Calculated properties

crystal, symmetry, case, functional, calculated band gap [eV], expt.
tetragonal ZnCdS2, "P-4m2, #115", -, WC, 1.42, -
ScNbSi2, Pmn21, "(100) surface, 5.5 Å film", DFT-LDA, 0.00, -
molybdomenite (PbSeO3), -, "two-dimensional (2D) nanosheet, 2 layers", HSE06@PBE, 4.30, bulk PbSeO3 (P21/m): band gap = 3.17 eV
cuprite (Cu2O), -, "(111) surface, 7.3 Å film", DFT (PBEsol), 0.63, bulk Cu2O (Pn-3m): band gap = 2.1 eV (298 K)
(010) monoclinic SrGa2Al2 surface, "C2/m, #12", 6.6 Å film, DFT (PBE), 0.00, -
Ag, -, -, PBE+D3(BJ), 0.00, "band gap = 0 eV (a metal, no gap)"
monoclinic SnGeC2, "P21/m, #11", -, DFT (PBE), 0.00, -
SrLi3, Fm-3m, -, DFT (PBEsol), 0.00, -
(010) orthorhombic CdHgZnTe3 surface, "Imm2, #44", 11.4 Å film, HSE06@PBE, 1.56, -
trigonal SnWS2TeSe, "P3m1, #156", -, r2SCAN meta-GGA, 0.00, -
(10-10) wurtzite AlP surface, -, 10.1 Å film, vdW-DF-cx, 1.80, bulk AlP (F-43m): band gap = 2.5 eV (0 K)
monoclinic CdMgZnO3, "Cm, #8", -, DFT (PBE), 0.98, -
triclinic Pd2AsP3, "P1, #1", -, HSE06 hybrid DFT, 1.06, -
rhombohedral MgGeSi2O6, "R3, #146", "two-dimensional (2D) nanosheet, 1 layer", MS2, 3.73, -
TiAl2, -, "slab model of the (010) surface, about 12 Å thick", DFT (PBEsol), 0.00, -
(001) alpha-cristobalite SiO2 surface, -, 10.6 Å film, DFT (PBEsol), 3.73, "bulk SiO2 (quartz, P3121): band gap = 9.0 eV (approximate)"